Relaxed structures from a DFT study of the reaction O-H* + AlMe3 → O-AlMe2* + CH4 (first ligand exchange) on GaN(0001), with OH on three in four of the top Ga atoms and H2O on the rest

They can include metastable forms and reference structures, such as a clean host or a free molecule. Learned potentials proposed many of the starting structures, and made any amorphous part.

A slab (AlC3Ga48H33N48O12), relaxed in r2SCAN+rVV10 with the first 57 atoms held:
145
Lattice="11.0056 0 0 -5.5028 9.5311 0 0 0 27.5" pbc="T T F"
H 1.828 0.011 6
H -0.904 1.588 6.001
H 1.827 3.166 6.001
H 7.331 3.188 6
H 4.599 4.765 6.001
H 7.33 6.343 6
H 1.828 6.365 6.001
H -0.904 7.942 6.001
H 1.828 9.52 6.001
N 7.339 0.003 7.021
N 4.586 1.588 6.954
N 10.085 1.588 7.021
N 1.836 3.18 7.021
N 7.339 3.174 7.02
N -0.917 4.766 6.954
N 4.582 4.765 7.021
N -3.667 6.357 7.02
N 1.836 6.351 7.021
N -0.921 7.942 7.021
N 4.586 7.943 6.954
N -3.667 9.528 7.02
Ga 3.708 0.068 7.604
Ga 0.917 1.588 7.64
Ga 6.341 1.589 7.604
Ga 3.708 3.109 7.604
Ga -1.795 3.245 7.604
Ga 0.839 4.766 7.604
Ga 6.42 4.765 7.64
Ga -1.795 6.286 7.604
Ga 3.708 6.422 7.604
Ga 0.917 7.943 7.641
Ga 6.342 7.943 7.604
Ga 3.708 9.463 7.603
N 3.668 0 9.56
N 9.171 0 9.56
N 0.917 1.589 9.56
N 6.42 1.589 9.56
N -1.834 3.177 9.56
N 3.668 3.177 9.56
N 0.917 4.766 9.56
N 6.42 4.766 9.56
N -1.834 6.354 9.56
N 3.668 6.354 9.56
N -4.586 7.943 9.56
N 0.917 7.943 9.56
Ga 1.834 0 10.198
Ga 7.337 0 10.198
Ga -0.917 1.589 10.198
Ga 4.586 1.589 10.198
Ga 1.834 3.177 10.198
Ga 7.337 3.177 10.198
Ga -0.917 4.766 10.198
Ga 4.586 4.766 10.198
Ga -3.669 6.354 10.198
Ga 1.834 6.354 10.198
Ga -0.917 7.943 10.198
Ga 4.586 7.943 10.198
N -0.913 1.598 12.132
N 4.583 1.596 12.144
N 7.337 3.164 12.132
N -0.906 4.769 12.148
N 4.585 4.777 12.144
N 7.341 6.345 12.132
N 4.576 7.939 12.147
N -0.907 7.951 12.134
N -3.677 9.53 12.131
N 1.832 9.522 12.142
N 1.832 3.18 12.152
N 1.83 6.347 12.162
Ga 3.66 0.001 12.768
Ga 9.175 0.015 12.777
Ga 0.915 1.587 12.793
Ga 6.421 1.578 12.788
Ga -1.835 3.184 12.788
Ga 3.669 3.19 12.789
Ga 6.425 4.749 12.772
Ga 0.917 4.761 12.833
Ga -1.823 6.363 12.771
Ga 3.661 6.355 12.815
Ga 0.917 7.939 12.812
Ga 6.417 7.934 12.759
N 3.646 0.011 14.7
N 9.185 0.027 14.71
N 0.918 1.574 14.722
N 6.412 1.566 14.742
N -1.84 3.195 14.715
N 3.685 3.205 14.739
N 6.439 4.742 14.697
N -1.826 6.384 14.703
N 6.416 7.918 14.701
N 0.919 4.746 14.82
N 3.66 6.363 14.794
N 0.914 7.936 14.758
Ga 4.575 1.592 15.289
Ga -3.657 6.338 15.261
Ga 4.591 7.972 15.307
Ga 7.358 0 15.375
Ga -0.91 1.626 15.39
Ga 1.85 3.135 15.399
Ga 7.349 3.162 15.394
Ga -0.947 4.778 15.394
Ga 4.626 4.775 15.389
Ga 1.813 6.349 15.437
Ga -0.931 7.967 15.377
Ga -3.68 9.522 15.352
O -1.28 5.209 17.146
O 4.336 1.524 17.207
O -0.723 1.847 17.187
O 2.187 2.879 17.197
O 7.474 2.92 17.197
O 5.109 4.804 17.161
O 7.368 6.155 17.182
O 4.822 8.264 17.203
O -1.163 8.364 17.169
O 2.159 9.248 17.174
O -3.91 9.34 17.186
O 1.777 6.58 17.301
H 5.751 8.747 17.347
H 3.431 2.013 17.377
H 6.561 5.596 17.407
H -2.753 5.674 17.383
H 1.836 7.566 17.424
H 4.285 0.561 17.456
H -3.211 8.768 17.54
H 4.087 8.827 17.526
H 9.461 2.201 17.561
H 1.41 2.486 17.626
H 6.659 3.186 17.641
H 7.357 0.426 17.752
H -0.834 4.711 17.844
H 4.426 4.956 17.83
H -0.764 7.722 17.77
H 0.282 3.74 18.949
Al 1.726 6.017 19.152
H 3.797 4.378 19.5
H 4.37 6.068 19.464
H 0.385 8.289 19.55
C 0.367 4.629 19.586
C 3.528 5.417 19.727
H -0.641 5.021 19.764
H 2.094 8.498 19.899
C 1.268 7.778 19.954
H 0.688 4.229 20.557
H 3.48 5.452 20.823
H 1.063 7.637 21.021

A slab (AlC3Ga48H33N48O12), relaxed in r2SCAN+rVV10 with the first 57 atoms held:
145
Lattice="11.0056 0 0 -5.5028 9.5311 0 0 0 27.5" pbc="T T F"
H 1.828 0.011 6
H -0.904 1.588 6.001
H 1.827 3.166 6.001
H 7.331 3.188 6
H 4.599 4.765 6.001
H 7.33 6.343 6
H 1.828 6.365 6.001
H -0.904 7.942 6.001
H 1.828 9.52 6.001
N 7.339 0.003 7.021
N 4.586 1.588 6.954
N 10.085 1.588 7.021
N 1.836 3.18 7.021
N 7.339 3.174 7.02
N -0.917 4.766 6.954
N 4.582 4.765 7.021
N -3.667 6.357 7.02
N 1.836 6.351 7.021
N -0.921 7.942 7.021
N 4.586 7.943 6.954
N -3.667 9.528 7.02
Ga 3.708 0.068 7.604
Ga 0.917 1.588 7.64
Ga 6.341 1.589 7.604
Ga 3.708 3.109 7.604
Ga -1.795 3.245 7.604
Ga 0.839 4.766 7.604
Ga 6.42 4.765 7.64
Ga -1.795 6.286 7.604
Ga 3.708 6.422 7.604
Ga 0.917 7.943 7.641
Ga 6.342 7.943 7.604
Ga 3.708 9.463 7.603
N 3.668 0 9.56
N 9.171 0 9.56
N 0.917 1.589 9.56
N 6.42 1.589 9.56
N -1.834 3.177 9.56
N 3.668 3.177 9.56
N 0.917 4.766 9.56
N 6.42 4.766 9.56
N -1.834 6.354 9.56
N 3.668 6.354 9.56
N -4.586 7.943 9.56
N 0.917 7.943 9.56
Ga 1.834 0 10.198
Ga 7.337 0 10.198
Ga -0.917 1.589 10.198
Ga 4.586 1.589 10.198
Ga 1.834 3.177 10.198
Ga 7.337 3.177 10.198
Ga -0.917 4.766 10.198
Ga 4.586 4.766 10.198
Ga -3.669 6.354 10.198
Ga 1.834 6.354 10.198
Ga -0.917 7.943 10.198
Ga 4.586 7.943 10.198
N -0.918 1.604 12.133
N 4.589 1.588 12.146
N 1.838 3.168 12.134
N -0.918 4.773 12.142
N 4.587 4.772 12.14
N 7.34 6.34 12.14
N 1.833 6.356 12.141
N -0.914 7.942 12.141
N 4.589 7.953 12.141
N -3.671 9.52 12.134
N 1.829 9.53 12.146
N 7.33 3.172 12.153
Ga 9.172 0.02 12.777
Ga 0.915 1.576 12.773
Ga 6.415 1.581 12.815
Ga -1.836 3.191 12.797
Ga 3.675 3.178 12.783
Ga 0.917 4.756 12.768
Ga 6.415 4.762 12.804
Ga -1.834 6.359 12.804
Ga 3.672 6.364 12.774
Ga 0.914 7.943 12.797
Ga 6.428 7.926 12.781
Ga -1.836 9.53 12.788
N 9.184 0.04 14.711
N 0.923 1.566 14.699
N -1.837 3.209 14.741
N 3.675 3.192 14.725
N 0.932 4.745 14.71
N 6.406 4.758 14.749
N 3.673 6.387 14.724
N 0.919 7.929 14.745
N 6.427 7.906 14.728
N -1.841 9.526 14.718
N 6.407 1.563 14.782
N -1.838 6.363 14.753
Ga 1.84 3.149 15.289
Ga 1.84 6.345 15.301
Ga 4.594 7.978 15.291
Ga -0.901 1.625 15.378
Ga 4.554 1.585 15.395
Ga 7.332 3.158 15.371
Ga -0.9 4.78 15.395
Ga 4.581 4.781 15.383
Ga 7.34 6.337 15.399
Ga -0.922 7.952 15.398
Ga -3.663 9.513 15.36
Ga 1.858 9.51 15.398
O 4.24 1.662 17.207
O -0.626 1.827 17.177
O 1.868 2.897 17.211
O 7.479 3.347 17.198
O 4.165 4.861 17.171
O -0.458 5.08 17.151
O 1.942 6.081 17.205
O 4.668 8.248 17.202
O -0.882 8.286 17.197
O -4.032 9.422 17.153
O 2.228 9.36 17.19
H 7.354 5.014 17.311
O 7.345 6.016 17.262
H 2.703 2.374 17.432
H 2.81 5.544 17.378
H 5.519 8.788 17.383
H 1.041 2.394 17.456
H 1.113 5.575 17.452
H 3.841 8.749 17.456
H 4.322 0.767 17.576
H 9.612 2.22 17.613
H 6.806 2.877 17.705
H -0.869 7.481 17.728
H -3.378 8.98 17.714
H 1.489 8.986 17.685
H -1.119 4.94 17.842
H 4.831 5.158 17.806
Al -3.591 6.345 19.169
H -2.354 8.725 19.35
H -2.072 4.156 19.379
H 4.792 6.288 19.497
H 5.426 4.637 19.644
H -1.093 5.593 19.739
C -3.239 8.21 19.741
H -4.08 8.908 19.706
C -2.105 5.172 19.792
C 5.657 5.696 19.82
H -3.021 8.069 20.809
H -2.286 5.027 20.865
H 5.677 5.796 20.913

A slab (AlC3Ga48H33N48O12), relaxed in r2SCAN+rVV10 with the first 57 atoms held:
145
Lattice="11.0056 0 0 -5.5028 9.5311 0 0 0 27.5" pbc="T T F"
H 1.828 0.011 6
H -0.904 1.588 6.001
H 1.827 3.166 6.001
H 7.331 3.188 6
H 4.599 4.765 6.001
H 7.33 6.343 6
H 1.828 6.365 6.001
H -0.904 7.942 6.001
H 1.828 9.52 6.001
N 7.339 0.003 7.021
N 4.586 1.588 6.954
N 10.085 1.588 7.021
N 1.836 3.18 7.021
N 7.339 3.174 7.02
N -0.917 4.766 6.954
N 4.582 4.765 7.021
N -3.667 6.357 7.02
N 1.836 6.351 7.021
N -0.921 7.942 7.021
N 4.586 7.943 6.954
N -3.667 9.528 7.02
Ga 3.708 0.068 7.604
Ga 0.917 1.588 7.64
Ga 6.341 1.589 7.604
Ga 3.708 3.109 7.604
Ga -1.795 3.245 7.604
Ga 0.839 4.766 7.604
Ga 6.42 4.765 7.64
Ga -1.795 6.286 7.604
Ga 3.708 6.422 7.604
Ga 0.917 7.943 7.641
Ga 6.342 7.943 7.604
Ga 3.708 9.463 7.603
N 3.668 0 9.56
N 9.171 0 9.56
N 0.917 1.589 9.56
N 6.42 1.589 9.56
N -1.834 3.177 9.56
N 3.668 3.177 9.56
N 0.917 4.766 9.56
N 6.42 4.766 9.56
N -1.834 6.354 9.56
N 3.668 6.354 9.56
N -4.586 7.943 9.56
N 0.917 7.943 9.56
Ga 1.834 0 10.198
Ga 7.337 0 10.198
Ga -0.917 1.589 10.198
Ga 4.586 1.589 10.198
Ga 1.834 3.177 10.198
Ga 7.337 3.177 10.198
Ga -0.917 4.766 10.198
Ga 4.586 4.766 10.198
Ga -3.669 6.354 10.198
Ga 1.834 6.354 10.198
Ga -0.917 7.943 10.198
Ga 4.586 7.943 10.198
N -0.91 1.599 12.129
N 1.832 3.175 12.141
N 7.333 3.161 12.141
N -0.918 4.773 12.14
N 4.586 4.769 12.137
N 7.337 6.341 12.131
N 1.828 6.358 12.143
N -0.91 7.946 12.149
N 4.587 7.953 12.132
N -3.66 9.527 12.137
N 4.585 1.588 12.161
N 1.825 9.528 12.151
Ga 9.172 0.018 12.769
Ga 0.92 1.577 12.782
Ga 6.417 1.582 12.826
Ga -1.835 3.184 12.783
Ga 3.666 3.182 12.782
Ga 0.912 4.766 12.788
Ga 6.425 4.752 12.78
Ga -1.839 6.359 12.792
Ga 3.667 6.367 12.764
Ga -4.579 7.934 12.768
Ga 0.918 7.939 12.82
Ga -1.833 9.526 12.81
N 9.187 0.034 14.697
N 0.933 1.568 14.712
N -1.839 3.189 14.714
N 3.659 3.205 14.738
N 6.42 4.734 14.709
N 0.912 4.76 14.737
N -1.85 6.366 14.731
N 3.677 6.384 14.703
N 6.427 7.923 14.697
N 6.412 1.57 14.803
N 0.922 7.927 14.78
N -1.833 9.523 14.771
Ga 1.818 3.169 15.312
Ga 4.598 4.789 15.292
Ga 4.6 7.973 15.273
Ga -0.901 1.617 15.365
Ga 4.563 1.602 15.397
Ga 7.354 3.169 15.405
Ga -0.933 4.766 15.367
Ga 1.855 6.334 15.398
Ga 7.321 6.338 15.367
Ga -0.921 7.937 15.392
Ga -3.676 9.507 15.39
Ga 1.872 9.512 15.401
O -0.642 1.844 17.163
O 4.188 1.851 17.173
O 1.837 2.916 17.226
O 7.63 3.315 17.217
O -0.846 5.092 17.171
O 4.65 5.082 17.195
O 2.288 6.111 17.165
O 6.989 6.265 17.182
O 4.676 8.22 17.182
O -4.007 9.413 17.195
O 2.344 9.403 17.173
O -0.915 7.749 17.268
H 2.686 2.396 17.427
H 3.778 5.549 17.423
H 5.467 5.656 17.377
H -0.964 6.754 17.377
H 3.84 8.731 17.417
H 5.524 8.754 17.377
H 1.019 2.405 17.475
H 7.472 5.507 17.547
H 9.529 2.058 17.602
H -1.32 4.442 17.703
H -3.421 8.824 17.692
H 4.55 1.234 17.828
H 6.887 3.013 17.753
H 1.566 5.873 17.76
H 1.653 9.17 17.805
H 6.337 1.037 18.819
Al -0.77 8.273 19.117
C 5.582 0.544 19.44
H 0.186 5.848 19.515
H -3.253 7.459 19.451
H 1.489 7.042 19.569
H 4.853 1.314 19.719
H -3.164 9.199 19.734
C 0.435 6.871 19.821
C -2.612 8.259 19.837
H 6.111 0.313 20.375
H 0.39 6.874 20.916
H -2.536 8.085 20.918

A slab (AlC3Ga48H33N48O12), relaxed in r2SCAN+rVV10 with the first 57 atoms held:
145
Lattice="11.0056 0 0 -5.5028 9.5311 0 0 0 27.5" pbc="T T F"
H 1.828 0.011 6
H -0.904 1.588 6.001
H 1.827 3.166 6.001
H 7.331 3.188 6
H 4.599 4.765 6.001
H 7.33 6.343 6
H 1.828 6.365 6.001
H -0.904 7.942 6.001
H 1.828 9.52 6.001
N 7.339 0.003 7.021
N 4.586 1.588 6.954
N 10.085 1.588 7.021
N 1.836 3.18 7.021
N 7.339 3.174 7.02
N -0.917 4.766 6.954
N 4.582 4.765 7.021
N -3.667 6.357 7.02
N 1.836 6.351 7.021
N -0.921 7.942 7.021
N 4.586 7.942 6.954
N -3.667 9.528 7.02
Ga 3.708 0.068 7.604
Ga 0.917 1.588 7.64
Ga 6.341 1.589 7.604
Ga 3.708 3.109 7.604
Ga -1.795 3.245 7.604
Ga 0.839 4.766 7.604
Ga 6.42 4.765 7.64
Ga -1.795 6.286 7.604
Ga 3.708 6.422 7.604
Ga 0.917 7.942 7.64
Ga 6.342 7.943 7.604
Ga 3.708 9.463 7.604
N 3.668 0 9.56
N 9.171 0 9.56
N 0.917 1.588 9.56
N 6.42 1.588 9.56
N -1.834 3.177 9.56
N 3.668 3.177 9.56
N 0.917 4.766 9.56
N 6.42 4.766 9.56
N -1.834 6.354 9.56
N 3.668 6.354 9.56
N -4.586 7.943 9.56
N 0.917 7.943 9.56
Ga 1.834 0 10.198
Ga 7.337 0 10.198
Ga -0.917 1.588 10.198
Ga 4.586 1.588 10.198
Ga 1.834 3.177 10.198
Ga 7.337 3.177 10.198
Ga -0.917 4.766 10.198
Ga 4.586 4.766 10.198
Ga -3.668 6.354 10.198
Ga 1.834 6.354 10.198
Ga -0.917 7.943 10.198
Ga 4.586 7.943 10.198
N -0.91 1.599 12.13
N 1.832 3.175 12.143
N 7.331 3.161 12.137
N -0.917 4.773 12.141
N 4.587 4.769 12.136
N 7.338 6.343 12.131
N 1.828 6.356 12.144
N -0.91 7.947 12.149
N 4.587 7.953 12.133
N -3.662 9.527 12.139
N 1.828 9.526 12.149
N 4.583 1.588 12.158
Ga 9.173 0.019 12.772
Ga 0.918 1.578 12.785
Ga 6.417 1.58 12.819
Ga -1.838 3.184 12.782
Ga 3.667 3.183 12.781
Ga 0.912 4.766 12.794
Ga 6.427 4.752 12.778
Ga -1.837 6.361 12.791
Ga 3.667 6.366 12.765
Ga -4.58 7.933 12.771
Ga 0.92 7.939 12.819
Ga -1.834 9.527 12.809
N 9.19 0.036 14.702
N 0.93 1.57 14.718
N 3.663 3.207 14.739
N 9.159 3.191 14.708
N 6.424 4.737 14.705
N -1.845 6.371 14.73
N 3.677 6.381 14.702
N 6.426 7.921 14.702
N 6.41 1.564 14.784
N 0.912 4.759 14.75
N 0.925 7.928 14.777
N -1.837 9.525 14.772
Ga 1.822 3.167 15.313
Ga 4.604 4.792 15.292
Ga 4.598 7.97 15.275
Ga -0.907 1.625 15.37
Ga 4.569 1.602 15.387
Ga 7.346 3.164 15.406
Ga -0.943 4.766 15.363
Ga 1.855 6.339 15.407
Ga 7.328 6.336 15.366
Ga -0.917 7.941 15.387
Ga -3.68 9.508 15.391
Ga 1.872 9.518 15.4
O -0.671 1.93 17.163
O 4.231 1.864 17.172
O 1.885 2.899 17.231
O 7.545 3.206 17.218
O -0.995 5.142 17.157
O 4.708 5.085 17.191
O 2.338 6.129 17.16
O 7.024 6.264 17.186
O 4.67 8.226 17.186
O -4.008 9.437 17.201
O 2.343 9.382 17.169
O -0.894 7.769 17.266
H 2.761 2.405 17.414
H 3.863 5.574 17.441
H 5.557 5.625 17.369
H -0.946 6.775 17.381
H 3.822 8.722 17.419
H 5.507 8.768 17.384
H 1.104 2.354 17.498
H 9.476 2.099 17.58
H 7.614 5.596 17.57
H 6.737 2.974 17.692
H -0.862 4.39 17.742
H -3.439 8.825 17.689
H 4.579 1.235 17.824
H 1.65 6.124 17.837
H 1.644 9.271 17.825
H 6.405 1.049 18.915
Al -0.723 8.277 19.108
H 0.336 5.866 19.426
C 5.599 0.552 19.464
H -3.188 7.428 19.469
H 1.579 7.117 19.598
H 4.858 1.327 19.694
C 0.523 6.886 19.783
H -3.111 9.167 19.755
C -2.55 8.231 19.856
H 6.048 0.313 20.439
H 0.43 6.83 20.874
H -2.469 8.056 20.935

A slab (AlC2Ga48H29N48O12), relaxed in r2SCAN+rVV10 with the first 57 atoms held:
140
Lattice="11.0056 0 0 -5.5028 9.5311 0 0 0 27.5" pbc="T T F"
H 1.828 0.011 6
H -0.904 1.588 6.001
H 1.827 3.166 6.001
H 7.331 3.188 6
H 4.599 4.765 6.001
H 7.33 6.343 6
H 1.828 6.365 6.001
H -0.904 7.942 6.001
H 1.828 9.52 6.001
N 7.339 0.003 7.021
N 4.586 1.588 6.954
N 10.085 1.588 7.021
N 1.836 3.18 7.021
N 7.339 3.174 7.02
N -0.917 4.766 6.954
N 4.582 4.765 7.021
N -3.667 6.357 7.02
N 1.836 6.351 7.021
N -0.921 7.942 7.021
N 4.586 7.943 6.954
N -3.667 9.528 7.02
Ga 3.708 0.068 7.604
Ga 0.917 1.588 7.64
Ga 6.341 1.589 7.604
Ga 3.708 3.109 7.604
Ga -1.795 3.245 7.604
Ga 0.839 4.766 7.604
Ga 6.42 4.765 7.64
Ga -1.795 6.286 7.604
Ga 3.708 6.422 7.604
Ga 0.917 7.943 7.641
Ga 6.342 7.943 7.604
Ga 3.708 9.463 7.603
N 3.668 0 9.56
N 9.171 0 9.56
N 0.917 1.589 9.56
N 6.42 1.589 9.56
N -1.834 3.177 9.56
N 3.668 3.177 9.56
N 0.917 4.766 9.56
N 6.42 4.766 9.56
N -1.834 6.354 9.56
N 3.668 6.354 9.56
N -4.586 7.943 9.56
N 0.917 7.943 9.56
Ga 1.834 0 10.198
Ga 7.337 0 10.198
Ga -0.917 1.589 10.198
Ga 4.586 1.589 10.198
Ga 1.834 3.177 10.198
Ga 7.337 3.177 10.198
Ga -0.917 4.766 10.198
Ga 4.586 4.766 10.198
Ga -3.669 6.354 10.198
Ga 1.834 6.354 10.198
Ga -0.917 7.943 10.198
Ga 4.586 7.943 10.198
N -0.912 1.601 12.134
N 1.836 3.175 12.147
N 7.337 3.162 12.143
N -0.912 4.775 12.144
N 4.589 4.766 12.145
N 1.826 6.349 12.147
N 7.335 6.338 12.128
N -0.908 7.949 12.138
N 4.578 7.954 12.136
N -3.67 9.529 12.133
N 1.828 9.524 12.15
N 4.587 1.596 12.151
Ga 3.669 0.002 12.784
Ga 9.168 0.023 12.776
Ga 0.919 1.585 12.782
Ga 6.417 1.578 12.817
Ga -1.832 3.191 12.785
Ga 3.668 3.179 12.798
Ga 6.43 4.748 12.788
Ga 0.915 4.758 12.81
Ga -1.838 6.367 12.78
Ga 3.663 6.362 12.766
Ga 0.916 7.934 12.818
Ga 6.421 7.929 12.757
N 3.656 0.007 14.715
N 9.185 0.047 14.723
N 0.927 1.578 14.72
N -1.823 3.202 14.72
N 6.435 4.725 14.729
N -1.855 6.386 14.706
N 3.674 6.376 14.709
N 6.415 7.91 14.684
N 6.413 1.559 14.777
N 3.669 3.198 14.764
N 0.916 4.742 14.771
N 0.921 7.916 14.77
Ga -0.89 1.634 15.342
Ga 4.606 4.787 15.295
Ga 4.594 7.968 15.261
Ga -3.673 9.501 15.334
Ga 4.567 1.579 15.394
Ga 7.361 3.145 15.399
Ga 1.834 3.155 15.383
Ga -0.943 4.809 15.373
Ga 1.848 6.33 15.406
Ga 7.335 6.342 15.366
Ga -0.936 7.955 15.392
Ga 1.852 9.505 15.407
O -1.062 5.289 17.13
O -4.078 9.407 17.123
O 4.32 1.664 17.215
O -0.791 1.961 17.225
O 7.692 3.014 17.204
O 4.721 5.07 17.202
O 2.266 6.134 17.192
O 7.022 6.269 17.189
O -1.022 8.219 17.203
O 4.615 8.194 17.182
O 2.233 9.337 17.206
O 1.898 2.851 17.263
H 2.784 2.409 17.421
H 5.584 5.591 17.385
H 3.767 8.69 17.413
H 5.464 8.718 17.374
H 9.306 2.3 17.452
H 3.893 5.563 17.465
H 4.356 0.767 17.584
H -3.277 5.743 17.595
H -1.012 7.349 17.63
H -3.436 8.875 17.612
H 6.99 2.553 17.679
H 1.565 5.707 17.698
H 1.549 8.841 17.672
H -0.843 4.623 17.793
Al 0.571 2.34 18.458
H 0.375 4.92 19.284
C -0.006 3.923 19.524
H 0.486 0.017 19.628
H 2.122 0.64 19.643
C 1.071 0.935 19.736
H -1.089 4.03 19.665
H 0.384 3.704 20.524
H 0.933 1.276 20.767

A slab (AlC2Ga48H29N48O12), relaxed in r2SCAN+rVV10 with the first 57 atoms held:
140
Lattice="11.0056 0 0 -5.5028 9.5311 0 0 0 27.5" pbc="T T F"
H 1.828 0.011 6
H -0.904 1.588 6.001
H 1.827 3.166 6.001
H 7.331 3.188 6
H 4.599 4.765 6.001
H 7.33 6.343 6
H 1.828 6.365 6.001
H -0.904 7.942 6.001
H 1.828 9.52 6.001
N 7.339 0.003 7.021
N 4.586 1.588 6.954
N 10.085 1.588 7.021
N 1.836 3.18 7.021
N 7.339 3.174 7.02
N -0.917 4.766 6.954
N 4.582 4.765 7.021
N -3.667 6.357 7.02
N 1.836 6.351 7.021
N -0.921 7.942 7.021
N 4.586 7.943 6.954
N -3.667 9.528 7.02
Ga 3.708 0.068 7.604
Ga 0.917 1.588 7.64
Ga 6.341 1.589 7.604
Ga 3.708 3.109 7.604
Ga -1.795 3.245 7.604
Ga 0.839 4.766 7.604
Ga 6.42 4.765 7.64
Ga -1.795 6.286 7.604
Ga 3.708 6.422 7.604
Ga 0.917 7.943 7.641
Ga 6.342 7.943 7.604
Ga 3.708 9.463 7.603
N 3.668 0 9.56
N 9.171 0 9.56
N 0.917 1.589 9.56
N 6.42 1.589 9.56
N -1.834 3.177 9.56
N 3.668 3.177 9.56
N 0.917 4.766 9.56
N 6.42 4.766 9.56
N -1.834 6.354 9.56
N 3.668 6.354 9.56
N -4.586 7.943 9.56
N 0.917 7.943 9.56
Ga 1.834 0 10.198
Ga 7.337 0 10.198
Ga -0.917 1.589 10.198
Ga 4.586 1.589 10.198
Ga 1.834 3.177 10.198
Ga 7.337 3.177 10.198
Ga -0.917 4.766 10.198
Ga 4.586 4.766 10.198
Ga -3.669 6.354 10.198
Ga 1.834 6.354 10.198
Ga -0.917 7.943 10.198
Ga 4.586 7.943 10.198
N 1.84 0.002 12.144
N -0.911 1.605 12.133
N 4.586 1.587 12.149
N 1.831 3.174 12.138
N 7.333 3.163 12.142
N -0.916 4.772 12.144
N 4.593 4.772 12.137
N 7.338 6.34 12.137
N 1.822 6.35 12.139
N 4.593 7.952 12.133
N 1.83 9.516 12.142
N -0.921 7.952 12.152
Ga 3.667 0.008 12.82
Ga 9.176 0.018 12.76
Ga 0.918 1.587 12.796
Ga 6.42 1.57 12.795
Ga -1.837 3.189 12.789
Ga 3.666 3.182 12.77
Ga 0.914 4.756 12.806
Ga 6.429 4.752 12.79
Ga -1.835 6.358 12.799
Ga 3.66 6.367 12.751
Ga -4.572 7.936 12.774
Ga 0.909 7.931 12.814
N 9.195 0.03 14.689
N 0.915 1.584 14.733
N 3.673 3.205 14.705
N 9.154 3.197 14.728
N 6.429 4.727 14.742
N -1.846 6.365 14.733
N 3.666 6.385 14.685
N -4.565 7.925 14.713
N 3.662 0.034 14.79
N 6.427 1.542 14.753
N 0.915 4.743 14.755
N 0.907 7.914 14.763
Ga 4.603 7.962 15.243
Ga 4.586 4.792 15.265
Ga -0.916 1.624 15.356
Ga 4.598 1.626 15.366
Ga 7.338 3.138 15.372
Ga 1.843 3.16 15.391
Ga -0.931 4.784 15.394
Ga -3.661 6.34 15.392
Ga 1.841 6.33 15.392
Ga -0.937 7.946 15.425
Ga -3.687 9.53 15.396
Ga 1.87 9.483 15.367
O 2.356 9.261 17.13
O 1.436 0.003 17.219
O -1.033 1.993 17.168
O 4.679 2.085 17.2
O 2.162 2.97 17.2
O -1.012 5.015 17.209
O 4.598 5.113 17.152
O 2.225 6.122 17.186
O 7 6.279 17.2
O -1.089 8.053 17.23
O 4.612 8.148 17.166
O 7.359 2.823 17.251
H 3.777 2.475 17.392
H 3.725 5.582 17.385
H 5.425 5.618 17.412
H 3.723 8.647 17.356
H 5.442 8.651 17.406
H 1.677 2.204 17.538
H 8.257 2.459 17.451
H -0.875 4.166 17.649
H 1.566 5.584 17.642
H -1.002 7.173 17.622
H -0.585 1.364 17.742
H -3.291 5.823 17.666
H -3.398 9.01 17.685
H 1.665 8.998 17.75
Al 6.004 2.372 18.464
H 0.333 9.355 18.994
H 6.084 4.834 19.376
C 6.29 0.704 19.464
H 7.333 0.474 19.704
C 5.63 3.882 19.661
H 4.557 4.068 19.773
H 5.778 0.814 20.427
H 6.008 3.642 20.661
